clean Ti(0001) slab, etch step CH3Cl(g) → CH3 (on 3 Ti) + Cl (on 3 Ti) (CH3Cl breaking its C-Cl bond), lateral cell area of 1.19 nm²; r2SCAN+rVV10 (remark: r2SCAN+rVV10's magnetism here may be an artefact; the saddle may be that of another motion); interatomic Cl-C distance in the activated complex (bond cleaved by the reaction) 1.84 angstrom; lower bound on the imaginary frequency of the transition state 33 cm-1